First-principles data

rev-vdW-DF2 on r2SCAN+rVV10 geometries predicts that one CH4 molecule on free-standing monolayer h-BN with a triangular 16-atom hole (ten B and six N) whose 12 rim atoms are replaced by O (relaxed defect not equivalent on both faces, the upper face chosen by convention) (remark: r2SCAN+rVV10 missed its lab check on the few such cases measured) has a physisorption adsorption energy at the upper-surface minimum, negative if favorable of -0.110 eV.

BEEF-vdW on rescaled rev-vdW-DF2 geometries predicts that atomic silicon on the stepped (211) surface of rhodium (Si at 1.4 at./nm², strongest binding site) (remark: the same calculation in rev-vdW-DF2 missed its lab check on pure metals) has an energy of Si(s) → adsorbed Si, negative if exothermic of -2.01 eV.

r2SCAN+rVV10 on rescaled rev-vdW-DF2 geometries gives the silicon atom adsorbed on the (100) surface of copper (Si at 1.7 at./nm², strongest binding site) (remark: the same calculation in rev-vdW-DF2 missed its lab check on pure metals) an energy of Si(s) → adsorbed Si, negative if exothermic of -0.05 eV.

rev-vdW-DF2 on r2SCAN+rVV10 geometries gives one Ne atom on free-standing graphene with a divacancy whose 4 rim atoms are replaced by N (remark: r2SCAN+rVV10 missed its lab check on the few such cases measured) a physisorption energy (negative if bound) of -0.049 eV.

r2SCAN+rVV10 gives the reaction Sb2(g) → Sb2* (adsorption of a growth species) on bare (001) face of GaAs with the β-type centered (4×4) reconstruction (1.28 nm² slab cell) (remark: not checked against measurements; a bond of the slab itself opens; includes a rearrangement of the surface) an adsorbate binding energy E_b (negative if bound) of -1.98 eV.

RPBE on rescaled rev-vdW-DF2 geometries predicts that an adsorbed Cl atom on Mo3Si(110) with Si termination (Cl at 1.5 at./nm², strongest binding site) (remark: the same calculation in rev-vdW-DF2 missed its lab check on pure metals) has a ΔE_ads(Cl) referenced to HCl(g) − ½ H2(g), exothermic negative of -0.61 eV.

RPBE on rescaled rev-vdW-DF2 geometries gives an adsorbed O atom on NiAl(100) with Al termination (O at 1.5 at./nm², strongest binding site) (remark: the same calculation in rev-vdW-DF2 missed its lab check on pure metals; the clean slab may be magnetic) an energy of adsorption per O atom from H2O gas with release of H2 gas (negative for an exothermic process) of -1.59 eV.

BEEF-vdW on rescaled rev-vdW-DF2 geometries gives atomic F on the Pd(111) surface (1.7 F atoms/nm², most stable site) (remark: the same calculation in rev-vdW-DF2 missed its lab check on pure metals) a ΔE_ads(F) referenced to HF(g) − ½ H2(g), exothermic negative of 0.46 eV.

RPBE on rescaled rev-vdW-DF2 geometries predicts that the F adsorbate on a ferromagnetic Co(0001) slab (F at 2.1 at./nm², strongest binding site) (remark: the same calculation in rev-vdW-DF2 missed its lab check on pure metals) has a ΔE_ads(F) referenced to HF(g) − ½ H2(g), exothermic negative of -0.34 eV.

BEEF-vdW on rescaled rev-vdW-DF2 geometries gives the Si adsorbate on a ferromagnetic Ni(111) slab (Si at 2.1 at./nm², strongest binding site) (remark: the same calculation in rev-vdW-DF2 missed its lab check on pure metals) an energy of Si(s) → adsorbed Si, negative if exothermic of -0.42 eV.

BEEF-vdW on rescaled rev-vdW-DF2 geometries predicts that atomic O on the Mo/Si-terminated tetragonal MoSi2(110) surface (O at 1.9 at./nm², strongest binding site) (remark: the same calculation in rev-vdW-DF2 missed its lab check on pure metals) has an energy of adsorption per O atom from H2O gas with release of H2 gas (negative for an exothermic process) of -0.93 eV.